DFT results

aminated (001) surface of monoclinic HfO2 with bridging NH2 and OH densities of 3.8 and 3.8 nm⁻², respectively, reaction O-H* + MoF6 → O-MoF5* + HF, lateral cell area: 1.06 nm² by rev-vdW-DF2//r2SCAN+rVV10 (remark: not checked against measurements; the slab has a lower form) → energy change of reaction from isolated reactants to adsorbed products -0.56 eV, overall energy change of reaction from isolated reactants to isolated products 0.05 eV, E_des of the gaseous product 0.60 eV